{"formula": "bare W(110) surface relative to amorphous HfO₂ with 6.7 OH nm⁻²", "case": "initial uptake of tetrakis(dimethylamido)hafnium after the inhibitor iodoethane (100 Pa; a full layer wherever it stays), precursor gas at 10 Pa", "xc": "transition-state theory on optB88-vdW//r²SCAN+rVV10 (no better than guessing on published processes)", "remark": "r2SCAN+rVV10 missed its lab check on sticking probabilities; first steps on ideal surfaces, not a film's selectivity; one patch of a glass that a learned potential made; the limits are for a further step that takes 1 s or no time; this approach missed its lab check on selectivity; uptake on HfO2 may be too high; uptake on W(110) may be too high", "lower bound on the uptake rate on W(110) relative to that on HfO₂ at 150 °C, as log10": -12.3, "upper limit of the common logarithm of the uptake rate on W(110) divided by that on HfO₂, 150 °C": -11.0}